[DFT (PBEsol)] ZrTa5Mo6 (C2/m), neutral Mo vacancy (14-fold site), 24-atom cell (remark: doubtful: it relaxed to a cell whose proportions differ from the given one's by over 8%): density of states within about 0.4 eV of the Fermi level = 0.937 states/eV per atom
[MS-B86bl] PtSe3TeTi (#156), neutral selenium antisite on the tellurium site, 24-atom supercell: density of states within about 0.4 eV of the Fermi level = 0.385 states/eV per atom
[HSE06 hybrid DFT] Ge3Ir4La2Rh (#21), platinum at the iridium position (site 1 of 3), 1 out of 12: density of states within about 0.4 eV of the Fermi level = 0.429 states/eV per atom
[DFT (PBEsol)] CuInSn2 (P4/mmm): density of states within about 0.4 eV of the Fermi level = 0.426 states/eV per atom
[DFT (PBEsol)] Ga2Sc3Zn7 (#12), germanium at the gallium position, 1 out of 6: density of states within about 0.4 eV of the Fermi level = 0.606 states/eV per atom
[DFT (PBEsol)] N2Nb3 (#167): density of states within about 0.4 eV of the Fermi level = 0.448 states/eV per atom
[HSE12s] Sc4CuC2Sb (P-6m2), Pb substituting for Sb, 1 in 4 (remark: doubtful: the cells may differ in a second way, such as a distortion that only some of them made, so their differences needn't come from the stated change): density of states within about 0.4 eV of the Fermi level = 0.437 states/eV per atom
[r2SCAN meta-GGA] Ti5Nb2C6N (P1), neutral N-on-C antisite (site 4 of 6), 28-atom cell: density of states within about 0.4 eV of the Fermi level = 0.292 states/eV per atom
[r2SCAN meta-GGA] FeNiZn2 (#99), manganese at the iron position, 1 out of 8: density of states within about 0.4 eV of the Fermi level = 0.456 states/eV per atom, spin polarisation near the Fermi level = -36.34 %, net spin moment of the cell = 27.13 μB, largest spin moment on one atom = 3.679 μB
[HSE06 hybrid DFT] GaAl4Se7 (Pmn21), neutral Al vacancy (site 1 of 2), 24-atom cell (remark: doubtful: the average over energy may be far from the value at the Fermi level itself, and can even change the other way): density of states within about 0.4 eV of the Fermi level = 0.144 states/eV per atom
[HISS] NiPd2Sc4Zn (#166), cadmium at the zinc position, 1 out of 4: density of states within about 0.4 eV of the Fermi level = 0.507 states/eV per atom
[HSE12] Ag5Cu4 (#107), neutral silver vacancy (site 4 of 5), 36-atom supercell: density of states within about 0.4 eV of the Fermi level = 0.227 states/eV per atom
[BEEF-vdW] Ge2HfNi2Si2Zr3 (#8): density of states within about 0.4 eV of the Fermi level = 0.535 states/eV per atom
[DFT (PBEsol)] ZrNi2Si2 (I4/mmm), Mo substituting for Zr, 1 in 5: density of states within about 0.4 eV of the Fermi level = 0.582 states/eV per atom
[r2SCAN meta-GGA] FeIrNbNi (#47), lithium at the nickel position, 1 out of 8: density of states within about 0.4 eV of the Fermi level = 0.486 states/eV per atom, spin polarisation near the Fermi level = -37.37 %, net spin moment of the cell = 13.82 μB, largest spin moment on one atom = 2.472 μB
[DFT (PBEsol)] Zr4GaC3 (P63/mmc), neutral C vacancy (site 1 of 2), 48-atom cell: density of states within about 0.4 eV of the Fermi level = 0.298 states/eV per atom
[TASK] MnSiTa4 (#124): density of states within about 0.4 eV of the Fermi level = 0.850 states/eV per atom
[r2SCAN meta-GGA] Al7Co2Fe2 (#12): density of states within about 0.4 eV of the Fermi level = 0.361 states/eV per atom, spin polarisation near the Fermi level = -29.41 %, largest spin moment on one atom = 2.050 μB
[HSE06 hybrid DFT] Pt5Pd3 (R-3m), neutral Pt vacancy (site 1 of 3), 32-atom cell: density of states within about 0.4 eV of the Fermi level = 1.181 states/eV per atom
[r2SCAN+D3(BJ)] Sb8Te3 (#166), niobium at the antimony position (site 2 of 4), 4.17% Nb-doped: density of states within about 0.4 eV of the Fermi level = 0.296 states/eV per atom
[r2SCAN meta-GGA] BaIrO2PtS4 (#5): density of states within about 0.4 eV of the Fermi level = 0.645 states/eV per atom
[HSE06 hybrid DFT] C2GaGeMo4 (#187), silicon at the germanium position, 1 out of 4: density of states within about 0.4 eV of the Fermi level = 0.422 states/eV per atom
[HSE06 hybrid DFT] MgRh2PdB (P4/mmm): density of states within about 0.4 eV of the Fermi level = 0.607 states/eV per atom
[HSE06 hybrid DFT] Zr2Fe3Si (P63/mmc): density of states within about 0.4 eV of the Fermi level = 0.435 states/eV per atom, spin polarisation near the Fermi level = -15.73 %, largest spin moment on one atom = 2.803 μB
[HSE06 hybrid DFT] Zr6MnSn2 (P-62m): density of states within about 0.4 eV of the Fermi level = 0.756 states/eV per atom
[HSE06 hybrid DFT] Mo3Se6TaTe2 (#1), neutral molybdenum vacancy (site 3 of 3), 24-atom supercell: density of states within about 0.4 eV of the Fermi level = 0.290 states/eV per atom
[DFT (PBEsol)] NaCl-type AmAs: density of states within about 0.4 eV of the Fermi level = 2.264 states/eV per atom, spin polarisation near the Fermi level = 93.32 %, shear modulus (Hill average) = 44.06 GPa, Young's modulus (Hill average) = 110.3 GPa, elastic constant C11 = 197.8 GPa, elastic constant C12 = 12.19 GPa
[HSE06 hybrid DFT] Ga2SeY2 (#166): density of states within about 0.4 eV of the Fermi level = 0.187 states/eV per atom
[r2SCAN meta-GGA] Cu5MgO8 (#119) (remark: not the ground state; doubtful: the cells may be in different spin or electronic states, so their differences needn't come from the stated change): density of states within about 0.4 eV of the Fermi level = 0.262 states/eV per atom, spin polarisation near the Fermi level = 70.65 %
[HSE06 hybrid DFT] BLaNi3Pd (#191), neutral lanthanum vacancy (6-fold site), 36-atom supercell: density of states within about 0.4 eV of the Fermi level = 0.252 states/eV per atom
[r2SCAN meta-GGA] Fe2NbPd (#123), neutral iron antisite on the niobium site, 32-atom supercell: density of states within about 0.4 eV of the Fermi level = 0.646 states/eV per atom, spin polarisation near the Fermi level = -69.66 %, net spin moment of the cell = 29.94 μB, largest spin moment on one atom = 3.148 μB
[DFT-LDA] IrPt4Rh5 (#123): density of states within about 0.4 eV of the Fermi level = 1.507 states/eV per atom